Simulation summary

tetragonal BaCaSn2O6 (barium calcium tin oxide) (P4/mmm, no. 123) / rigid-ion Morse (force field) / lowest zone-center optical phonon frequency (negative if imaginary) -42.32 cm-1